Formula, Case, Method, Remark, Result
m-HfO2, "Mg on the Hf site neighboring C on the O site, charge -1, spin 1/2, on the O site with 3 Hf at a mean 2.08 Å, about C1 symmetry, nucleus: O with 1 C at 1.39 Å, 1 Mg at 2.12 Å and 2 Hf at 2.22 to 2.72 Å, 1.39 Å from the atom with the most spin", DD-PBE0 on HSE06 geometries, this charge is never the stable one, isotropic ¹⁷O hyperfine coupling a -13.8 MHz; axial ¹⁷O hyperfine coupling b (A∥ = a + 2b) -18.3 MHz; quadrupole coupling eQVzz/h of ¹⁷O -8.35 MHz; net spin on the atom (in its Voronoi cell) 0.111 electrons
alpha-Al2O3, "W interstitial, charge +2, spin 1, about S6 symmetry, nucleus: O with 4 Al at 1.89 to 2.17 Å and 1 W at 2.08 Å, 2.08 Å from the atom with the most spin, mean of 6 alike", HSE, -, isotropic ¹⁷O hyperfine coupling a 0.36 MHz; axial ¹⁷O hyperfine coupling b (A∥ = a + 2b) 2.68 MHz; quadrupole coupling eQVzz/h of ¹⁷O 1.45 MHz; field-gradient asymmetry η 0.87; net spin on the atom (in its Voronoi cell) 0.078 electrons; net p spin on the atom (in its PAW sphere) 0.025 electrons